DD-RSH-CAM predicts that $\mathrm{Ti_{i}}$ in ceria (ceric oxide) (Fm$\bar{3}$m) has a distance from the Ti atom to its nearest neighbour, O (charge +4) of 1.84 Å, a distance from the Ti atom to its nearest neighbour, O (charge +2) of 2.24 Å, a distance from the Ti atom to its nearest neighbour, O (charge +1) of 2.16 Å and a distance from the Ti atom to its nearest neighbour, O (charge 0) of 2.28 Å.

HSE06 gives interstitial Ti in HfZrO4 (P-1) (an ordered alloy) a distance from the Ti atom to its nearest neighbour, O (charge -1) of 2.04 Å.

HSE06 gives Ti on Zn's site in Zn2SnO4 (P4122) (on the 4a site with 6 O neighbours at a mean 2.13 Å) a distance from the Ti atom to its nearest neighbour, O (charge +2) of 1.87 Å, a displacement of the Ti atom from the lattice site (charge +2) of 0.06 Å, a distance from the Ti atom to its nearest neighbour, O (charge +1) of 2.02 Å and a displacement of the Ti atom from the lattice site (charge +1) of 0.04 Å.